DFT results

Formula  Space group  Case  Functional  Remark  Most stable charge with Fermi level in mid gap [e]
HfZrO4  P-1  As on O's site, an ordered alloy, on the 2i site with 1 Hf + 2 Zr + 1 O neighbours at a mean 2.20 Å, with the pure elements as reservoirs  r2SCAN with HSE06 band edges  not checked against measurements  2